Task: estimate the r2SCAN with independent particles and HSE06's gap result for trigonal ZrSnCl$_6$ (space group P$\bar{3}$1c, no. 163) (gap: HSE06, wavelength: 589, thickness: 500).
Answer: spread of the onset of absorption between polarisations 0.08 eV, absorption coefficient at 589 nm 0.00 per μm, electronic permittivity by independent particles 3.82 and Abbe number 11.8

Task: estimate the r2SCAN+rVV10 with independent particles and HSE06's gap result for Ba4CaS5 (space group R-3m) (gap: HSE06, wavelength: 589, thickness: 500).
Answer: spread of the onset of absorption between polarisations 0.00 eV, absorption coefficient at 589 nm 0.00 per μm, limiting solar efficiency of a film 500 nm thick 2.0 %, electronic permittivity by independent particles 4.48 and Abbe number 14.6

Measurements on In2Se3 (phase not stated) find an electronic permittivity of 9.53.
Task: estimate the r2SCAN with independent particles and G0W0's gap result for monoclinic In$_2$Se$_3$ (space group Cc, no. 9) (gap: G0W0, wavelength: 589, thickness: 500).
Answer: spread of the onset of absorption between polarisations 0.54 eV, absorption coefficient at 589 nm 2.39 per μm, limiting solar efficiency of a film 500 nm thick 23.1 % and electronic permittivity by independent particles 6.39